Simulation summary

defect complex V_O + 2 H near the heterointerface of a monoclinic HfO$_2$(001) film on amorphous SiO$_2$, 1.5 Å into the monoclinic HfO2 from interface 1 | r²SCAN (remark: one site in one model; a lower state of another sort isn't counted; not checked against measurements) | binding energy (positive if bound) relative to 2 separate atoms of interstitial H 4.7 Å into the monoclinic HfO2 (Fermi level at mid-gap of monoclinic HfO2) 2.45 eV
c-boron nitride, manganese replacing boron, charge +1, spin 1/2, about D2d symmetry, nucleus: B with 4 N at 1.56 Å, 5.12 Å from the atom with the most spin, mean of 4 alike | HSE06 (remark: in a test radical the isotropic part was over 25% off the all-electron value) | isotropic ¹¹B hyperfine coupling a 0.42 MHz | axial ¹¹B hyperfine coupling b (A∥ = a + 2b) 0.17 MHz
NH$_3$ adsorbed on the Al-terminated NiAl(100) surface | rev-vdW-DF2 (remark: this method missed its lab check on binding energies) | harmonic free energy of adsorption at 10 Pa (200 °C) -0.18 eV | harmonic free energy of adsorption at 10 Pa (300 °C) 0.04 eV | harmonic free energy of adsorption at 10 Pa (400 °C) 0.25 eV
α-cristobalite SiO2(101) with 2.4 OSiMe3 and 2.4 OH per nm², C atom (in a molecule with no bond to the surface; bonded to 2 H and 2 C; one of 2 alike) of intact adsorbed BuNH2, coverage 0.61 per nm² | HSE06 ΔSCF on r²SCAN+rVV10 geometries (remark: its lab check passed, but had no case like this; one of several forms of this termination) | core-level C 1s binding energy (from the vacuum level of the adsorbate-free surface, calibrated to one measured line) 289.70 eV
decomposition of surface-bound N$_2$H$_4$ to surface-bound NH$_2$NH and H on Ir(111) with 2.9 coadsorbed PF$_3$ per nm², 1.03 nm² cell | optB88-vdW//rev-vdW-DF2 (remark: the same calculation in rev-vdW-DF2 missed its lab check on clean surfaces' barriers) | activation barrier from the adsorbed reactant 0.83 eV | reverse activation barrier from the separately adsorbed products 0.99 eV | energy of the transition state less that on the clean surface, both relative to the gas -0.02 eV
CH$_2$-bridged OSG (SiCOH) with CH$_2$ at 25% of the bridging sites (modeled as Si$_{32}$C$_{16}$O$_{48}$H$_{32}$), reaction Si-O + H2S → Si-SH + H-O of one molecule with one Si-O bond, lowest found in a search over such bonds | r²SCAN+rVV10 (remark: this method missed its lab check on reaction energies; the glass is a bond-switching model) | reaction energy (from the free gas and the empty glass, negative if favourable) 0.33 eV
zirconium nitride [Fm$\bar{3}$m, no. 225], in tension along [211], other stresses relaxed | r²SCAN | transverse strain (along [01-1], at 15% tensile strain) -2.7 % | transverse strain (along [01-1], at 16% tensile strain) -2.8 % | transverse strain (along [01-1], at 17.5% tensile strain) -3.1 % | transverse strain (along [01-1], at 20% tensile strain) -3.4 %
molybdenum at the coincidence-lattice interface of iridium (111) with the (0001) face of β-phase Si$_3$N$_4$, one solute atom per 1.60 nm², matched at 25:3 surface cells, rotated by 30°, Si3N4 strained by 3.2% and 3.2% | r²SCAN (remark: not checked against measurements; an idealized interface, with no sites tried inside the Si3N4; the fracture surfaces are metastable) | free-surface segregation energy from a substitutional site in bulk Ir (negative if bound) (solute on the Ir fracture surface) -0.29 eV
hydroxylated monoclinic ZrO2(-111), with 4.5 bridging OH per nm², C atom (bonded to 2 F and C) of intact adsorbed hexafluorobutadiene, coverage 0.75 per nm² | HSE06 ΔSCF on r²SCAN+rVV10 geometries (remark: not checked against measurements) | core-level C 1s binding-energy shift (relative to C bonded to 2 F and C in gaseous C4F6) -1.88 eV
the gas-phase protolysis WBr5 + HN(CH3)2 → W(N(CH3)2)Br4 + HBr | ωB97M-V//ωB97X-D3(BJ) | Eckart tunneling factor at the highest transition state (100 °C) 1.4 | Eckart tunneling factor at the highest transition state (200 °C) 1.3 | Eckart tunneling factor at the highest transition state (300 °C) 1.2 | Eckart tunneling factor at the highest transition state (400 °C) 1.1
In$_2$O$_3$ (amorphous), O atom (bonded to 4 In; 3.13 Å from the defect) at an O vacancy holding one H (charge +1; as H on metal; the missing O was bonded to 4 In; nearest metals In at 2.0 Å, In at 2.3 Å, In at 2.4 Å, In at 2.8 Å and In at 4.0 Å) | r²SCAN (remark: such values missed their lab check; a learned potential made the glass) | quadrupole coupling C_Q of ¹⁷O 3.57 MHz | field-gradient asymmetry η 0.67
CHC* → C2* + H* step on Al-terminated D0₂₃-ZrAl$_3$(110) | harmonic transition-state theory on RPBE//rev-vdW-DF2 | log10 of the forward rate constant in s⁻¹ (200 °C) 4.8 | log10 of the forward rate constant in s⁻¹ (300 °C) 6.3 | log10 of the forward rate constant in s⁻¹ (400 °C) 7.4 | log10 of the backward rate constant in s⁻¹ (300 °C, per site at unit coverages) 8.2